DFT results

With r²SCAN with a full core hole, we obtain for an O atom (neighbours In at 2.05 Å (which has 5 O), In at 2.10 Å (5 O), In at 2.15 Å (5 O)) in glassy InGaZnO4 (melt-quench model no. 4, without defects, 1 eV smearing, energy calibration from the experimental ZnO peak position) (remark: such values missed their lab check; a learned potential made the glass) an oxygen K-edge photoabsorption onset (defined by σ reaching 0.25 Mb) of 531.28 eV, a center of mass of the O K-edge XAS spectrum between 528 and 548 eV of 538.19 eV, an O K-edge XANES peak energy (peak 1 of 5) of 532.8 eV, an O K-edge XAS peak position (peak 2 of 5) of 536.0 eV, an E_peak (O K-edge absorption, peak 3 of 5) of 538.2 eV and an O K-edge XAS peak position (4th of 5 peaks) of 540.5 eV.
With LAK with a full core hole on r²SCAN geometries, we obtain for an O atom (neighbours Ga at 1.83 Å (which has 4 O), Ga at 1.83 Å (4 O), Zn at 1.90 Å (4 O)) in amorphous In-Ga-Zn oxide (In:Ga:Zn = 1:4:1) (defect-free, quenched sample 1, 1 eV broadening, energy scale calibrated to ZnO's measured peak) (remark: such values missed their lab check; a learned potential made the glass) an oxygen K-edge photoabsorption onset (defined by σ reaching 0.25 Mb) of 533.23 eV, a center of mass of the O K-edge XAS spectrum between 528 and 548 eV of 538.67 eV, an O K-edge XANES peak energy (peak 1 of 3) of 535.3 eV, an O K-edge XAS peak position (peak 2 of 3) of 537.7 eV and an E_peak (O K-edge absorption, peak 3 of 3) of 545.6 eV.